First-principles data

formula & symmetry & system & method & remark & result \\
\hline
Th2Pd2In & P4/mbm & neutral In vacancy, 30-atom cell & DFT (PBEsol) & - & DOS within ~0.4 eV of E$_F$ 0.743 states/eV per atom \\
NbTi$_2$Si$_2$C$_5$ & P3m1 & - & HISS & - & DOS within ~0.4 eV of E$_F$ 0.249 states/eV per atom \\
Co$_2$AlSi$_2$ & P$\bar{3}$m1 & As$_{\mathrm{Co}}$ defect, 5.56% As doping & MS-PBEl & - & DOS within ~0.4 eV of E$_F$ 0.244 states/eV per atom \\
V$_4$AlSe$_8$ & F$\bar{4}$3m & neutral Se$_{\mathrm{i}}$ defect, 26-site supercell & DFT (PBEsol) & - & DOS within ~0.4 eV of E$_F$ 0.451 states/eV per atom; spin polarization around the Fermi energy -6.11 %; cell spin magnetic moment 5.742 μ_B; maximum site-projected spin moment 1.323 μ_B \\
La$_2$Pd$_5$P$_2$ & P4/mmm & - & SG4 & - & DOS within ~0.4 eV of E$_F$ 0.318 states/eV per atom \\
Rh$_4$NiSi$_2$ & R$\bar{3}$m & As$_{\mathrm{Si}}$ defect, 1-in-8 replacement & DFT (LDA) & - & DOS within ~0.4 eV of E$_F$ 0.816 states/eV per atom \\
SrIrZn$_2$ & R3m & Ba$_{\mathrm{Sr}}$ defect, 1-in-8 replacement & DFT (r2SCAN) & doubtful & DOS within ~0.4 eV of E$_F$ 0.432 states/eV per atom \\
Ba$_4$In$_2$O & P2$_1$/m & - & DFT (r2SCAN) & - & DOS within ~0.4 eV of E$_F$ 0.724 states/eV per atom \\
Ra2ScPtO6 & Fm-3m & Ni substituting for Pt, 1 in 4 & DFT (r2SCAN) & doubtful: the cells may be in different spin or electronic states, so their differences needn't come from the stated change & DOS within ~0.4 eV of E$_F$ 0.457 states/eV per atom \\
L10 TiAl & - & Mo$_{\mathrm{Al}}$ defect, 1-in-16 replacement & DFT (PBEsol) & - & DOS within ~0.4 eV of E$_F$ 0.867 states/eV per atom \\
Ti$_2$Ag & I4/mmm & Cd$_{\mathrm{Ti}}$ defect, 10% Cd doping & rMS-RPBEl & - & DOS within ~0.4 eV of E$_F$ 0.744 states/eV per atom \\
VMoO$_5$ & P4/n & W$_{\mathrm{Mo}}$ defect, 1-in-4 replacement & LDA+U & - & DOS within ~0.4 eV of E$_F$ 0.004 states/eV per atom; maximum site-projected spin moment 0.956 μ_B \\
Co$_3$Pt$_3$Cu & R3m & Fe$_{\mathrm{Co}}$ defect (site 1 of 3), 8.33% Fe doping & DFT (PBEsol) & - & DOS within ~0.4 eV of E$_F$ 1.045 states/eV per atom; spin polarization around the Fermi energy -58.39 %; cell spin magnetic moment 25.66 μ_B; maximum site-projected spin moment 2.926 μ_B \\
Ru$_2$PtCuAl$_2$ & Cmmm & - & v2-sregTM & - & DOS within ~0.4 eV of E$_F$ 0.777 states/eV per atom \\
TiAu$_2$ & I4/mmm & Sc$_{\mathrm{Ti}}$ defect, 1-in-9 replacement & r²SCAN+D3(BJ) & - & DOS within ~0.4 eV of E$_F$ 0.478 states/eV per atom; spin polarization around the Fermi energy 38.94 %; cell spin magnetic moment 4.048 μ_B; maximum site-projected spin moment 0.499 μ_B \\
Hf$_2$Zr$_2$S$_5$Te$_3$ & - & As$_{\mathrm{S}}$ defect (site 3 of 5) in a sheet, 1-in-15 replacement & hybrid DFT (HSE06) & - & DOS within ~0.4 eV of E$_F$ 0.081 states/eV per atom \\
VPt$_2$Se$_4$Te$_2$ & C2/m & - & MGGAC & - & DOS within ~0.4 eV of E$_F$ 0.307 states/eV per atom; spin polarization around the Fermi energy 29.52 %; maximum site-projected spin moment 1.829 μ_B \\
W$_2$Mo$_3$AlN$_6$ & P3m1 & neutral V$_{\mathrm{W}}$ defect (site 1 of 2), 48-site supercell & r²SCAN-L & - & DOS within ~0.4 eV of E$_F$ 0.484 states/eV per atom \\
BaMgSnAs$_2$ & Cc & Ca$_{\mathrm{Ba}}$ defect, 1-in-6 replacement & DFT (r2SCAN) & - & DOS within ~0.4 eV of E$_F$ 0.118 states/eV per atom \\
HfTaB4 & P6/mmm & - & r²SCAN+rVV10 & doubtful & DOS within ~0.4 eV of E$_F$ 0.226 states/eV per atom \\
A15 V$_3$Au & - & Mo$_{\mathrm{Au}}$ defect, 1-in-8 replacement & HISS & - & DOS within ~0.4 eV of E$_F$ 0.557 states/eV per atom \\
Mo$_3$Ge$_4$Si$_2$ & C2/m & neutral V$_{\mathrm{Ge}}$ defect (next to 3 Ge, 5 Mo and 2 Si), 27-site supercell & hybrid DFT (HSE06) & - & DOS within ~0.4 eV of E$_F$ 0.337 states/eV per atom \\
Pd$_2$Au$_5$Ag & Pbam & Cd$_{\mathrm{Ag}}$ defect, 1-in-4 replacement & r²SCAN-L & - & DOS within ~0.4 eV of E$_F$ 0.313 states/eV per atom \\
SnSi$_3$C$_2$Ge$_2$ & P3m1 & neutral V$_{\mathrm{C}}$ defect (next to 3 Si and 1 Sn), 32-site supercell & DFT (PBEsol) & - & DOS within ~0.4 eV of E$_F$ 0.189 states/eV per atom \\